4H-SiC in P6_3mc, Sc_Si-B_C, 4H polytype, charge -1, spin 1/2, on the hexagonal site of C and the quasi-cubic site of Si, about Cs symmetry, nucleus: C with 4 Si at 1.87 to 1.89 Å, 2.97 Å from the atom with the most spin, mean of 2 alike by hybrid DFT (HSE06) -> smallest-magnitude principal component of the carbon-13 HFC tensor 5.49 MHz, ¹³C hyperfine tensor eigenvalue with the second-largest absolute value 5.68 MHz, principal ¹³C hyperfine coupling constant of largest magnitude 11.0 MHz, core-polarization contribution to the ¹³C isotropic hyperfine coupling constant -1.34 MHz
cubic diamond (C), Hg_C defect, charge -1, spin 1/2, about C3v symmetry, nucleus: C with 4 C at 1.52 to 1.54 Å, 3.67 Å from the atom with the most spin, mean of 3 alike by hybrid DFT (HSE06) -> smallest-magnitude principal component of the carbon-13 HFC tensor 5.23 MHz, ¹³C hyperfine tensor eigenvalue with the second-largest absolute value 5.37 MHz, principal ¹³C hyperfine coupling constant of largest magnitude 8.87 MHz, core-polarization contribution to the ¹³C isotropic hyperfine coupling constant -0.90 MHz
monoclinic ZrO2 in P21/c, C on O's site next to Cl on O's site, charge -2, spin 1/2, on the O site with 4 Zr at a mean 2.21 Å and the O site with 3 Zr at a mean 2.09 Å, about C1 symmetry, nucleus: C with 4 Zr at 2.13 to 2.21 Å, part of the defect, 4.83 Å from the atom with the most spin by hybrid DFT (HSE06) -> smallest-magnitude principal component of the carbon-13 HFC tensor -0.11 MHz, ¹³C hyperfine tensor eigenvalue with the second-largest absolute value -0.17 MHz, principal ¹³C hyperfine coupling constant of largest magnitude -0.38 MHz, core-polarization contribution to the ¹³C isotropic hyperfine coupling constant 0.06 MHz